Calculated properties

crystal  symmetry  case  functional  remark  result
the reaction CHNH2* → NH2* + CH* on Mo(110)  -  -  r2SCAN+rVV10//rev-vdW-DF2  the same calculation in rev-vdW-DF2 missed its lab check  activation energy from the adsorbed reactant 0.65 eV
gas-phase dissociative ionization e⁻ + GaH2(NEtMe) → GaH(NEtMe) + H⁺ + 2 e⁻  -  -  ωB97M-V//ωB97X-D3(BJ)  not checked against measurements  thermochemical reaction threshold ΔE(0 K) 16.93 eV
gas-phase dissociative ionization e⁻ + SiH2(OiPr) → SiH2 + OiPr⁺ (rearranged) + 2 e⁻  -  -  CCSD(T)//ωB97X-D3(BJ)  not checked against measurements  thermochemical reaction threshold ΔE(0 K) 9.47 eV
amorphous In-Ga-Zn oxide (In:Ga:Zn = 10:1:1)  -  In atom (neighbours O at 2.09, 2.09, 2.16, 2.18 and 2.28 Å; nearest metal In at 3.36 Å; 2.5 Å from the defect) at an O vacancy (charge +2; the missing O was bonded to 3 In; nearest metals In at 2.3 Å, In at 2.3 Å, In at 2.5 Å, In at 3.1 Å and In at 3.2 Å)  r2SCAN ΔSCF  not checked against measurements; a learned potential made the glass; without the cell's charged background, about 0.2 eV higher per unit of positive charge  In 3d chemical shift in binding energy, referenced to the average of all In sites in the defect-free film 0.44 eV
zinc blende Al0.67Sc0.33N with B on 16.7% of the cation sites  -  stress-free, one quasi-random Al24Sc16B8N48 cell  r2SCAN+rVV10  not checked against measurements  a 4.457 Å
am-InGaZnO4  -  O atom (neighbours Ga at 1.85 Å (which has 4 O), Zn at 1.89 Å (3 O), Zn at 1.97 Å (4 O); 2.65 Å from the defect) at interstitial H (charge 0; as H on metal; nearest metals Zn at 1.7 Å, Zn at 1.7 Å, Ga at 3.1 Å, Ga at 3.2 Å and Zn at 3.4 Å)  LAK on r2SCAN geometries  a learned potential made the glass; the structure isn't a minimum in HSE06; this form is never the stable one in HSE06  s-channel spin population in the atom's projector augmented-wave sphere 0.002 electrons; spin-up minus spin-down p occupancy of the atom's PAW sphere 0.077 electrons
monoclinic HfO2  P21/c  Mn_{Hf} center, q = 0, S = 3/2, approximately C1 symmetry  r2SCAN on HSE06 geometries  -  total spin-up minus spin-down population of the Hf atoms 0.03 electrons; total spin-up minus spin-down population of the Mn atoms 2.94 electrons; total spin-up minus spin-down population of the O atoms 0.04 electrons
gas-phase reaction CH3CHCO → CH2CHCO + H  -  -  r2SCAN+rVV10//PBE0-D3(BJ)  not checked against measurements  heat of reaction, ΔH, at 298 K 353.1 kJ/mol
amorphous Al2O3 capacitor with Mo(110) electrodes and 6.2 excess O atoms per nm²  -  Mo on Al's site (1.9 Å into the amorphous Al2O3 from the electrode's outer plane; nearest its centre are Mo at 0.0 Å, O at 2.0 Å and O at 2.1 Å) in a stack  PBEsol on r2SCAN geometries  atoms' shifts narrowly missed their lab check; one small model of the interface; the stack has a lower, rebuilt form; includes a wider rearrangement of the stack  defect-induced initial-state O 1s binding-energy shift for one atom 3.4 Å from the defect center (higher-valued of 2 site types at that distance) -0.21 eV; O 1s ΔBE due to the defect (initial state, single atom, r = 3.5 Å from the defect centre) -0.13 eV; Al 2p ΔBE due to the defect (initial state, single atom, r = 3.6 Å from the defect centre) -0.44 eV
aqueous etch step in which acetic acid breaks the In-P bond of the InP model cluster In(OH)2(H2O)-PH2  -  3 additional explicit H₂O, etchant at 1 mol L⁻¹, path starting with binding of the new group at the metal center  ωB97M-V/SMD//B3LYP-D4  this method missed its lab check; the change with temperature is unreliable; the metal has fewer neighbors than in many solids, so may react far more easily than its film; the metal may hold too few waters; ωB97M-V's barriers on metals are below measured ones  free energy of activation ΔG_act (80 °C, max. rise from reactants or any prior minimum) 102.2 kJ/mol; log₁₀(k_TST/s⁻¹) per bond (80 °C, [etchant] = 1 M) -2.3
ferroelectric o-phase (Pca21) Hf0.5Zr0.5O2 (001) layer between two grounded Ta-terminated TaC (111) contacts  -  t_FE = 8 cation layers, ordered cations, B1-TaC strained to the FE lattice, abrupt monodomain model, P vs. cubic fluorite  HSE06 band edges on the r2SCAN+rVV10 line-up  this method missed its lab check  electron injection barrier at the electrode from which the polarization points away 1.51 eV; n-type SBH (polarization into the interface) 2.09 eV; Schottky barrier for holes Φ_Bp (P away from the contact) 4.28 eV; hole SBH at the interface on the head side of the polarization vector 3.70 eV
pseudomorphic Pt on Pd(111)  -  -  PBEsol  the same calculation in r2SCAN+rVV10 missed its lab check on wetting; the program warned about an electronic state  E_b per atom at 1 ML vs. free atoms (positive = bound) 6.45 eV
the gas-phase silylation Ni(CH2CHCH2)Cp + SiH4 → Ni(SiH3)Cp + CH3CHCH2  -  -  PBE0-D3(BJ)//ωB97X-D3(BJ)  not checked against measurements  ΔH‡(298 K) relative to separated reactants on the triplet surface 92.5 kJ/mol
SiH3SiH on Si-terminated NiSi2(111)  -  -  rev-vdW-DF2  -  q_ads (Bader) 0.16 e; work-function difference between the surface with and without the adsorbate, one adsorbate per 1.15 nm² -0.11 eV; highest harmonic vibrational frequency of the adsorbate 2159 cm-1
freestanding (011)-oriented ZrO2 thin film 8 cation layers thick, cut from the ferroelectric orthorhombic Pca2_1 phase  -  polar axis c, with 1 × (O added as a peroxide) on each face per 38 Å² cell, faces named by its polarization as cut  one-shot HSE06 on r2SCAN+rVV10 orbitals and geometries  not checked against measurements  energy of the parent bulk crystal relative to the bulk monoclinic (P21/c) phase 62.4 meV per cation
monoclinic Ga2O3  -  V_{O}-V_{O}, on O bonded to 3 Ga at 1.91 Å on average and O bonded to 3 Ga at 1.87 Å on average, magnetization 1 μB per cell at charge +1 and 0 μB per cell at charge 0, not the lowest-energy form at charge 0  HISS  one charge is never the lowest (negative U)  mass-weighted atomic displacement between the relaxed +1 and 0 charge states 6.76 amu^½ Å; maximum atomic displacement between charge states +1 and 0 0.73 Å
clean 2×1 Si(001) with all top-layer sites occupied by germanium  -  reaction Si (adatom) + Ge (top layer) → Si (top layer) + Ge (adatom) (an adatom's exchange into the top layer), A = 2.36 nm² per surface cell  transition-state theory on HSE06-D3(BJ)//r2SCAN+rVV10  not checked against measurements  common logarithm of the reaction rate constant over the barrier (s⁻¹) at T = 400 °C 7.0; common logarithm of the reaction rate constant over the barrier (s⁻¹) at T = 600 °C 8.4; common logarithm of the reaction rate constant over the barrier (s⁻¹) at T = 800 °C 9.3; common logarithm of the reaction rate constant over the barrier (s⁻¹) at T = 1000 °C 9.9
amorphous indium gallium zinc oxide with an atomic ratio of In:Ga:Zn = 5:1:3  -  In atom (bonded to 6 O at 2.09 to 2.40 Å), defect-free, melt-quenched sample 4  HSE06 on r2SCAN geometries  such values missed their lab check, which had only other elements; a learned potential made the glass  C_Q(¹¹⁵In) -308 MHz
Si–H bond oxidation in SiF3-H by aqueous HO2⁻  -  microsolvated by 3 additional H2O, c(etchant) = 1 mol/L, oxidation in multiple steps  DLPNO-CCSD(T)/CBS//B3LYP-D4 plus ωB97M-V/SMD solvation  this method missed its lab check; no saddle was found, so a constrained structure stands in for it; in ωB97M-V/SMD it lies below a neighboring minimum, so is no barrier from that side  G(TS1) − G(separated reactants) for Si–O formation at 25 °C 13.3 kJ/mol
gas-phase dissociation SeCl(NHMe)⁺ → Se(NHMe) + Cl⁺  -  -  ωB97M-V//ωB97X-D3(BJ)  not checked against measurements  reaction energy for dissociation at 0 K 7.13 eV
amorphous indium gallium zinc oxide with an atomic ratio of In:Ga:Zn = 4:2:3  -  Ga atom (bonded to 4 O and 1 H; to 4 O without the defect; 2.15 Å from the defect) at interstitial H (charge -1; as H on metal; nearest metals In at 1.8 Å, In at 2.0 Å, Ga at 2.1 Å, In at 2.6 Å and In at 3.5 Å)  HSE06 on r2SCAN geometries  such values missed their lab check; a learned potential made the glass; usually not the lowest form at this charge  ⁷¹Ga quadrupolar coupling constant C_Q -7.1 MHz
amorphous In-Ga-Zn oxide (In:Ga:Zn = 2:1:2)  -  Zn atom (with a share of the trapped electrons; neighbours O at 1.94, 1.98 and 2.21 Å; nearest metal In at 2.71 Å; 4.77 Å from the defect) at interstitial H (charge -1; as a hydroxyl; nearest metals In at 2.6 Å, Zn at 2.7 Å, In at 2.7 Å, In at 2.7 Å and In at 2.8 Å)  HSE06 ΔSCF on r2SCAN geometries  not checked against measurements; a learned potential made the glass; it may ionize in a larger cell; metals trap two of the electrons, and in HSE06 such forms are almost never as stable as charge +1; includes a lasting rearrangement of the glass; without the cell's charged background, about 0.2 eV higher per unit of positive charge  Zn 2p chemical shift in binding energy, referenced to the average of all Zn sites in the defect-free film -0.47 eV
HBr-modified Si(100) (0.8 HBr nm⁻² added to the bare p(2×2) buckled-dimer surface)  -  recoil ejection of Br from the surface, single trajectory, topmost Br bonded to 1 surface Si atom and given 4.988 eV of kinetic energy along the outward normal, 1.18 nm² supercell, T = 0 K  r2SCAN molecular dynamics  -  site-projected magnetic moment of the Br (atomic spheres) at 16.19 fs 0.00 Bohr magnetons; site-projected magnetic moment of the Br (atomic spheres) at 33.79 fs 0.00 Bohr magnetons; site-projected magnetic moment of the Br (atomic spheres) at 53.59 fs 0.00 Bohr magnetons; site-projected magnetic moment of the Br (atomic spheres) at 77.79 fs 0.00 Bohr magnetons; site-projected magnetic moment of the Br (atomic spheres) at 106.39 fs 0.38 Bohr magnetons; site-projected magnetic moment of the Br (atomic spheres) at 141.59 fs 0.40 Bohr magnetons
gas-phase dissociative ionization e⁻ + MoEtCl4 → MoCl4⁺ + C2H5 + 2 e⁻  -  -  ωB97M-V//ωB97X-D3(BJ)  not checked against measurements  thermochemical reaction threshold ΔE(0 K) 9.85 eV